near-interfacial C_i defect in an a-Al2O3/a-InGaZn4O7 stack, 5.7 Å into the amorphous InGaZn4O7 from interface 2, bonded to 3 O at charge +4, bonded to 1 In + 2 O at charge +2 | HISS (remark: one site in one model; shallow levels aren't counted; includes a wider rearrangement of the stack; its depth differs with its charge) | stable charge state at the a-InGaZn4O7 VBM: 4 e | stable charge state at the CBM of amorphous InGaZn4O7: 2 e
magnesium substituting for hafnium near the interface of amorphous HfO2 on amorphous InGaZn4O7, 0.7 Å into the amorphous HfO2 from interface 1, at a site bonded to 5 O | HISS (remark: one site in one model; shallow levels aren't counted) | stable charge state at the a-InGaZn4O7 VBM: 2 e | stable charge state at the CBM of amorphous InGaZn4O7: -2 e